Compound & Symmetry & Theory & Result \\
\hline
CeF₆NaNi & P3̄1c & r²SCAN+U & energy difference from the first conduction band to the next with the same spin 0.00 eV; m*_DOS,h 41 m0; Nv at 300 K 6.7e+21 cm⁻³; E(VB) − E(VB−1) in the spin channel of the valence-band maximum 2.95 eV \\
Pd5Cu2Ga & Pbam & DFT-r2SCAN & interband imaginary permittivity ε″ at 3 eV 11; interband imaginary permittivity ε″ at 5 eV 5.5 \\
Al₃S₅Tl & C2/m & DFT-HSE06 & calculated band gap Eg 2.7 eV \\
As₂BaTe₄ & Fdd2 & r²SCAN+rVV10 & EFG Vzz (Ba) -5.90 ×10²¹ V/m²; EFG asymmetry parameter η at the Ba site 0.62; unsigned quadrupole coupling constant (QCC) of Ba 33.7 MHz; highest nuclear quadrupole resonance frequency of barium 17.9 MHz; EFG Vzz (As) -14.1 ×10²¹ V/m²; EFG asymmetry parameter η at the As site 0.16 \\
CaHfO₈P₂ & P3̄m1 & DFT-r2SCAN & energy separation between the two highest valence bands 0.00 eV \\
Ta₂Si (ditantalum silicide) & Pnma & DFT-r2SCAN & density of electronic states at εF 0.31 per eV per atom \\
Zr3Br4Cl2 & P3m1 & r²SCAN+rVV10 & avg. Bader charge (Zr) 1.38 e; avg. Bader charge (Br) -0.67 e; avg. Bader charge (Cl) -0.74 e \\
antiperovskite Mn₃NSn & - & r²SCAN with spin–orbit coupling & magnetocrystalline anisotropy K -0.96 MJ/m³; magnetocrystalline anisotropy (MCA) -0.14 meV per magnetic atom \\
BiF₆LiRb₂ & Fm3̄m & r²SCAN shifted to the HSE06 gap & direct optical absorption onset E_onset at 10 μm⁻¹ 6.75 eV; α_direct at λ = 589 nm 0.00 per μm; ideal PCE at 0.5 μm absorber thickness (direct transitions only) 0.0 % \\
NaNpP2O7 & C2 & DFT-r2SCAN & magnetic moment 0.4 Bohr magnetons per atom \\
Br₄Cl₂K₂Nb & C2/m & r²SCAN+rVV10 shifted to the HSE06 gap & long-wavelength index of refraction 1.93; high-frequency relative permittivity 3.73; index of refraction at 589 nm 2.00; optical birefringence (λ → ∞) 0.014; birefringence at a wavelength of 589 nm 0.031; direct optical absorption onset E_onset at 1 μm⁻¹ 1.88 eV \\
Ag₄Sb₃SnSr₂ & P4̄m2 & r²SCAN+rVV10 & mass density 7.10 g/cm^3 \\